First-principles data

- C1 Si3 in R$\bar{3}$m, No. 166: LDA elastic constant C$_{33}$ 218.1 GPa, elastic constant C$_{44}$ 9.21 GPa, isotropic Poisson ratio (VRH) 0.375, estimated Vickers hardness (empirical correlation) 5.374 GPa
- Mo1 N2 Ti1 in P$\bar{3}$m1, No. 164: LDA elastic constant C$_{33}$ 842.8 GPa, elastic constant C$_{44}$ 289.5 GPa, isotropic Poisson ratio (VRH) 0.227, v$_L$ (polycrystal) 9.497 km/s, polycrystalline transverse sound velocity 5.642 km/s, θ$_D$ from elastic constants 878.8 K
- BN (boron nitride) in P$\bar{6}$m2, No. 187: r2SCAN+rVV10 elastic constant C$_{33}$ 38.07 GPa, elastic constant C$_{44}$ 6.56 GPa, isotropic Poisson ratio (VRH) 0.218; vs expt.: BN (cubic, F-43m): Poisson's ratio = 0.121 (298 K, isotropic aggregate average from single-crystal elastic constants)
- Bi2 Pb1 S2 Te2 in R$\bar{3}$m, No. 166: rVV10 elastic constant C$_{33}$ 45.35 GPa, elastic constant C$_{44}$ 22.61 GPa, isotropic Poisson ratio (VRH) 0.264